Simulation summary

## CH₂CHC(O)CHC* → CHCHC(O)CHC* + H* on Ru(0001)
rev-vdW-DF2 results
remark: not checked against measurements
reaction energy (each species adsorbed separately): -0.23 eV

## the reaction Si(CH3)3(OC(CH3)(CHC(CH3)(O)))* → acac* + Si(CH3)3* on Mo(110), acac: acetylacetonate
optB88-vdW//rev-vdW-DF2 results
remark: not checked against measurements
reaction energy (each species adsorbed separately): -0.47 eV